Calculated properties

| formula | space group | case | method | remark | result |
|---|---|---|---|---|---|
| WMoS3Se | C2/m | sheet, 2 layers | r2SCAN+D3(BJ) | - | hole mass (harmonic mean over directions) 1.285 m_e |
| monoclinic Y4CoPd | C2/c, #15 | - | r2SCAN+rVV10 | - | energy of formation -0.3 eV per atom |
| InAl2NP2 | Imm2 | - | SevenNet-0 (machine-learned potential) | - | bulk modulus 88 GPa |
| tetragonal Zr4CuGa | I422, #97 | - | r2SCAN+SOC | - | density of states within about 0.4 eV of the Fermi level 0.968 states/eV per atom |
| LaSc5Zn4 | - | (101) film, about 10 Å thick (on the ordered crystal's own axes), with Hf for the outermost Sc | vdW-DF2 | - | density of states within about 0.2 eV of the Fermi level 1.423 states/eV per atom |
| monoclinic ordered Hg0.25Zn0.75S0.75Te0.25 | Cm, #8 | neutral Hg vacancy defect (Vac_Hg), 32-site supercell | PBEsol+D3(BJ) | doubtful | net spin moment of the cell 0.426 μB; largest spin moment on one atom 0.065 μB |
| tetragonal CaLaSe2 | I41/amd, #141 | - | DFT-PBEsol | - | density of states within about 0.2 eV of the Fermi level 0.397 states/eV per atom; shear modulus (Hill average) 36.02 GPa; Young's modulus (Hill average) 91.17 GPa; elastic constant C11 160.1 GPa; elastic constant C12 19.74 GPa; elastic constant C13 16.80 GPa |
| monoclinic Ge3Si11 | Cm, #8 | neutral Si vacancy defect (Vac_Si) (site 3 of 11), 28-site supercell | DFT-PBEsol | - | mean outward shift of the defect site's first shell of neighbours -0.574 Å; largest shift of a host atom 2.080 Å |
| D022 tantalum trialuminide | - | - | r2SCAN+SOC | - | density of states within about 0.4 eV of the Fermi level 0.164 states/eV per atom |
| AgCu6 | I4/mmm | Pt substituting for Ag, 1 in 5 | DFT-PBEsol | - | density of states within about 0.4 eV of the Fermi level 0.290 states/eV per atom |
| monoclinic ordered ZnSe0.2Te0.8 | Cm, #8 | (0 1 0)-oriented surface, film 4.2 angstroms in thickness | DFT-PBEsol | - | electron affinity 3.0 eV |
| orthorhombic Pd8AuSn2 | Immm, #71 | - | PBEsol+DMFT | - | largest lasting moment of a d shell in the paramagnet 0.018 μB; largest instantaneous moment of a d shell 0.666 μB |
| monoclinic Mg5In2Sn2 | C2/m, #12 | (0 0 1)-oriented surface, film 6.2 angstroms in thickness | DFT-HSE06 | doubtful: it includes the strain energy of another functional's geometry | surface energy 0.6 J/m² |
| orthorhombic VAl4O7 | Cmcm, #63 | Ta at the vanadium position (Ta_V), sublattice concentration 1/4 | mBEEF | doubtful: it includes the strain energy of another functional's geometry | substitution energy 4.4 eV |
| Cu2SiTe4 | I-42m | - | r2SCAN+D3(BJ)+SOC | - | density of states within about 0.4 eV of the Fermi level 0.567 states/eV per atom |
| trigonal In2NP | P3m1, #156 | Sn at the P position (Sn_P) (site 3 of 4), with 25% tin | r2SCAN+D3(BJ)-ATM | doubtful | net spin moment of the cell 0.176 μB; largest spin moment on one atom 0.062 μB |
| trigonal Ca3PdAl3Ge2 | P31m, #157 | - | DFT-r2SCAN | - | density of states within about 0.4 eV of the Fermi level 0.357 states/eV per atom |
| cubic Zr6BiSb | Pm-3, #200 | - | DFT-r2SCAN | - | density of states within about 0.4 eV of the Fermi level 1.244 states/eV per atom |
| monoclinic Cd2Zn4STe4Se | Cm, #8 | - | DFT-r2SCAN | - | volume 28 Å³ per atom |
| orthorhombic NbVMoAl | Ama2, #40 | - | DFT-r2SCAN | - | mean distance from Nb to its 14 nearest neighbours 2.902 Å |
| tetragonal MgZr4Rh5 | P4/mmm, #123 | (1 0 1)-oriented surface, film 12.7 angstroms in thickness | DFT-HSE06 | - | work function 3.4 eV |
| YTaSe4 | C2/c | - | DFT-HSE06 | - | computed band gap 0.6 eV |
| tetragonal cadmium gallium oxide (CdGa2O4) | P-42m, #111 | Si at the Ga position (Si_Ga), sublattice concentration 1/8 | DFT-r2SCAN | - | lattice constant c 5.275 Å; mean distance from the doped site to its 4 nearest neighbours 1.648 Å; change in volume per atom -0.279 % |
| trigonal LaPbSbO6 | P312, #149 | - | HISS | - | computed band gap 4.6 eV |